First-principles data

As measured, Al0.5In0.5N (alloy, wurtzite, P63mc) has an optical gap of 2.56 eV (film, sputtered on sapphire, degenerate n-type 10^20-10^21 cm-3, Burstein-Moss shifted). DD-RSH-CAM predicts that InAlN2 (Pmm2) has a calculated widest gap near the Fermi level of 2.144 eV and a calculated gap between filled and empty levels of 2.144 eV.